Calculated properties

[r2SCAN+rVV10] Fm-3m LaBi(100) on I41/amd HfSiO4(110): shortest nearest-neighbour distance across the interface = 2.55 Å, interface dipole potential step ΔV = -0.0683 eV
[r2SCAN with HSE06 band edges] Si(111)–NbGe2 interface: Schottky barrier Φ_n = 0.534 eV, Schottky barrier Φ_p = 0.585 eV
[r2SCAN+rVV10] P4/mmm NbIr(101) on R-3c Ga2O3(01-12), fit 2 (remark: this method failed a lab check: work of separation): work of separation (WoS) = 2.32 J m-2
[r2SCAN+rVV10 with HSE06 band edges] CdZnTe2(001) [zincblende (100)]/CaHI(001) heterojunction: VBO (film − the substrate) = 1.54 eV, CBO (film − the substrate) = -0.840 eV
[r2SCAN+rVV10] FeAs2(101)/Ba2SnO4(001) junction: work of separation (WoS) = 0.705 J m-2, shortest nearest-neighbour distance across the interface = 2.07 Å, interface dipole potential step ΔV = 3.18 eV
[r2SCAN+rVV10] Pb(100)/CuCl(110) junction, fit 2 (remark: this method failed a lab check: work of separation): work of separation (WoS) = 0.407 J m-2
[DFT (r2SCAN)] La2Ga6Al in #164: crystallographic density D_x = 6.50 g/cc, formation energy ΔE_cp relative to the most competing phases = 34 meV atom⁻¹, cohesive energy per atom = 3.74 eV per atom, DOS(E_F) = 0.27 per eV per atom
[r2SCAN+rVV10] stack of two TiOCl monolayers: reversible work of separation per unit interface area = 0.224 J m-2, shear stiffness K_s = 18.8 GPa/nm, interlayer gap measured between outermost atom centers = 2.64 Å
[r2SCAN+rVV10] ZrSi2(021)/Sc2S3(001) junction, fit 2: shortest nearest-neighbour distance across the interface = 2.25 Å, interface dipole potential step ΔV = 0.594 eV
[DFT (r2SCAN)] LaSi2 in P6/mmm: magnetic moment = 0.0 Bohr magnetons per atom
[r2SCAN+rVV10] HfN(100)/Ca3PN(110) junction: shortest nearest-neighbour distance across the interface = 2.46 Å, interface dipole potential step ΔV = 0.756 eV
[r2SCAN+rVV10] InS(010)/MoSe2(0001) junction: work of separation (WoS) = 0.270 J m-2, shortest nearest-neighbour distance across the interface = 3.49 Å, interface dipole potential step ΔV = 0.170 eV
[TASK] BaTiOF4 in #57: calculated E_g^dir − E_g (TASK) = 0.00 eV
[r2SCAN+rVV10] WN(0001)/NiS(10-11) junction: work of separation (WoS) = 3.38 J m-2, shortest nearest-neighbour distance across the interface = 2.34 Å, contact potential difference V_CPD = -0.133 eV
[r2SCAN+rVV10] NbTe2(10-1)/InAs(110) junction (remark: this method failed a lab check: work of separation): work of separation (WoS) = 0.234 J m-2
[r2SCAN+rVV10 with HSE06 band edges] NdS(100)/KSnAs(10-10) Schottky contact (remark: this method failed a lab check: a barrier's change between two metals on one substrate; 4f levels left out): Schottky barrier Φ_n = 0.745 eV, Schottky barrier Φ_p = 0.116 eV
[r2SCAN+rVV10 with HSE06 band edges] TiN(100)/CdTe(100) Schottky contact (remark: this method failed a lab check: a barrier's change between two metals on one substrate): Schottky barrier Φ_n = -0.160 eV, Schottky barrier Φ_p = 1.45 eV
[r2SCAN+rVV10 with HSE06 band edges] NiB(010)/K3Sb(10-11) Schottky contact (remark: this method failed a lab check: a barrier's change between two metals on one substrate): Schottky barrier Φ_n = -0.0614 eV, Schottky barrier Φ_p = 0.930 eV
[r2SCAN+rVV10] Fm-3m YP(100) on P4mm PbTiO3(100): shortest nearest-neighbour distance across the interface = 2.43 Å, interface dipole potential step ΔV = 0.328 eV
[DFT (r2SCAN)] AlZr on amorphous HfO2 (remark: a learned potential made the glass): Φ_m of the separated electrode = 3.67 eV, unrelaxed W_sep = 2.40 J m-2
[r2SCAN+rVV10] TiN(100)/Ca3BiN(100) junction (remark: this method failed a lab check: work of separation): work of separation (WoS) = 1.18 J m-2
[r2SCAN+rVV10] P-3m1 HfS2(0001) on I4/mmm Rb2HgO2(101): work of separation (WoS) = 0.264 J m-2, shortest nearest-neighbour distance across the interface = 3.17 Å, interface dipole potential step ΔV = 2.03 eV
[r2SCAN+rVV10] RbLuSe2(0001)/AgInS2(101) junction: work of separation (WoS) = 0.389 J m-2, shortest nearest-neighbour distance across the interface = 3.36 Å, interface dipole potential step ΔV = -3.58 eV
[r2SCAN+rVV10] Pm-3n W(110) on Fm-3m Au(110): work of separation (WoS) = 4.26 J m-2, shortest nearest-neighbour distance across the interface = 2.67 Å, contact potential difference V_CPD = -0.908 eV